K2ClF (P4/mmm) by PBE (remark: doubtful: the cell and its end members may not have kept one structure) → energy of mixing from KCl and KF in the Fm-3m structure 94.48 meV/atom